Calculated properties

According to optB86b-vdW on r2SCAN geometries, diffusion of interstitial gold in ZrB2 (P6/mmm, #191) (remark: not checked against measurements) has an energy of the true interstitial above the lowest form, where it takes a host atom's site of 4.48 eV.

According to RPBE on r2SCAN geometries, diffusion of interstitial tungsten in Ti2AlC (P6_3/mmc, #194) (remark: not checked against measurements; a lower, disordered structure isn't counted) has an energy of the true interstitial above the lowest form, where it takes a host atom's site of 0.07 eV.

According to r²SCAN, diffusion of interstitial silicon in TaN (P-62m, #189) (remark: not checked against measurements) has an energy of the true interstitial above the lowest form, where it takes a host atom's site of 2.43 eV.